Computed values

According to r2SCAN, Al3Sc [Pm-3m, No. 221] (L12 structure, confined uniaxial strain perpendicular to (111), laterally clamped cell) has a true tensile stress at 1.2% strain of 2.41 GPa, a true tensile stress at 3% strain of 5.53 GPa, a true tensile stress at 6% strain of 9.59 GPa, a true tensile stress at 9% strain of 12.5 GPa, a true tensile stress at 12% strain of 14.6 GPa and a true tensile stress at 15% strain of 15.8 GPa.
According to ωB97X-D3(BJ), the transition state for the abstraction channel leading to TiF3 + GeH3F in the gas-phase reaction of TiF4 with GeH3 (reaction path with 2S+1 = 2) has a r(Ti–F) for the bond being broken of 1.89 Å, a Mayer bond order of the scissile titanium–fluorine bond of 0.63, a r_Ge–F (forming bond) of 2.26 Å and a forming-bond Ge-F Mayer BO of 0.21.
According to rev-vdW-DF2, an ordered monolayer of the phosphonic acid C12H27O3P (R-PO(OH)2 → RPO3* + H2, R = dodecyl) on bare Rh(111) (4.6 molecules per nm², 2 per cell) (remark: this kind of calculation missed its lab check; such changes were mostly too negative) has a work function shift ΔΦ on coating of -1.15 eV.
According to PBEsol on HSE06 geometries, an antimony–phosphorus defect pair (Sb_Si–P_Ge) in zinc-blende Si0.5Ge0.5 (an ordered alloy, charge +1, spin 1/2, about C3v symmetry, nucleus: Si with 4 Ge at 2.39 to 2.40 Å, 9.64 Å from the atom with the most spin, mean of 3 alike) has a spin density integrated over the atom's Voronoi cell of 0.006 electrons.
According to B2GP-PLYP-D3(BJ)//ωB97X-D3(BJ), the gas-phase ion-pair formation e⁻ + HfMe(NMe2)2 → HfMe(NMe2)⁻ + NMe2⁺ (rearranged) + e⁻ (remark: not checked against measurements) has an Eth (thermochemical, 0 K) of 9.53 eV.
At the r2SCAN level, InGaZnO4:Ge (R3m) at a doping concentration of 4.9×10²⁰ cm⁻³ (4% of Ga replaced) (Ga and Zn ordered into separate layers, periodic impurities in the neutral charge state, lattice vectors from r2SCAN before doping, SOC off) (remark: not checked against measurements) shows a dopant scattering strength for electrons 0.80 eV from the band edge at scattering vector 0.50 Å⁻¹, as rms matrix element times cell volume of 97 eV Å³.
At the rev-vdW-DF2 level, the band of the umbrella of CH3 bonded to C (mixed with the wag of CH2 bonded to C and N; 2 modes per cell) at the reacting site before the step O-H* + (O)2Hf(NEtMe)2* → (O)3Hf(NEtMe)* + HNEtMe (earlier: Hf(NEtMe)4 binds at O-H and loses NEtMe as HNEtMe, then the grafted group loses NEtMe as HNEtMe to another O-H) on a-SiO2 terminated by OH at an areal density of 4.1 nm⁻² (cell covering 1.5 square nanometres) (remark: not checked against measurements; one small patch, and a learned potential made the glass) shows an absolute IR intensity A per cell (E-field perpendicular to the surface) of 2.4 km/mol.
According to optB88-vdW//rev-vdW-DF2, the reaction WO2Cl2(g) + H2O(g) → W(s) + 3/2 O2(g) + 2 HCl(g) (remark: this method missed its lab check, putting depositions too far uphill) has a reaction energy (electronic) of 8.30 eV, a Gibbs free energy of reaction at 200 °C and 1 bar partial pressure of each gas of 7.22 eV, a Gibbs free energy of reaction at 300 °C and 1 bar partial pressure of each gas of 7.03 eV and a Gibbs free energy of reaction at 400 °C and 1 bar partial pressure of each gas of 6.85 eV.
According to detailed balance with unit sticking on optB88-vdW//rev-vdW-DF2, C2H4 on Al/Cu-terminated θ-CuAl2(101) (remark: the same calculation in rev-vdW-DF2 missed its lab check on binding energies) has a log10(kd/s⁻¹) for desorption at 200 °C of 10.9, a log10(kd/s⁻¹) for desorption at 300 °C of 11.8 and a log10(kd/s⁻¹) for desorption at 400 °C of 12.5.
At the r2SCAN level, an O atom (bonded to 1 Ga and 3 Zn at 1.88 to 2.13 Å) in amorphous Ga-Zn mixed oxide with a molar Ga-to-Zn ratio of 1:2 (pristine, quenched model 7) (remark: such values missed their lab check; a learned potential made the glass) shows a ¹⁷O quadrupole coupling constant (C_Q) of 3.38 MHz and an asymmetry parameter of the nuclear quadrupole interaction of 0.20.
At the harmonic transition-state theory on optB88-vdW//rev-vdW-DF2 level, the reaction HCHO* → HCO* + H* on Ru(0001) precovered with 11.8 F per nm² (1.02 nm² cell) (remark: the same calculation in rev-vdW-DF2 missed its lab check on clean surfaces' barriers; the barrier may be far too high, as the path may not begin at the reactant's lowest pose) shows a base-10 logarithm of the forward reaction rate constant in s⁻¹ at 200 °C of 2.3, a base-10 logarithm of the forward reaction rate constant in s⁻¹ at 300 °C of 4.2, a base-10 logarithm of the forward reaction rate constant in s⁻¹ at 400 °C of 5.4 and a log10 of the backward rate constant in site⁻¹ s⁻¹ at 300 °C and unit coverages of 13.1.
At the PBEsol on rescaled r2SCAN geometries level, one I atom captured by the Si monovacancy in TiSi2 [Fddd, No. 70] (I coordinated by 5 Ti and 9 Si, vacancy formation energy included, I referenced to I2 gas and removed Si to elemental Si) (remark: not checked against measurements) shows a solution energy E_sol excluding zero-point energy of 2.22 eV and a zero-point-corrected dissolution energy (zero-point term from r²SCAN) of 2.25 eV.